DFT results

| formula | theory | remark | electron Schottky barrier [eV] | hole Schottky barrier [eV] |
|---|---|---|---|---|
| film of hexagonal BaAg₅ (0001) on cubic MgAl₂O₄ (111) | r2SCAN+rVV10 with HSE06 band edges | this method failed a lab check: a barrier's change between two metals on one substrate | 3.76 | 3.51 |